DFT results

TiZr2Al (space group I4/mmm) by TM -> mean atomic volume 19.4 Å³ per atom
NS2O (space group P-1) by M08-SO -> computed smallest direct gap 6.024 eV
EuMnSbF (space group Pmmn) by SOGGA11-X -> total magnetic moment per atom 0.00 Bohr magnetons per atom
MnRu2Sb (space group R-3m) by PBEsol -> total magnetic moment per atom 0.00 Bohr magnetons per atom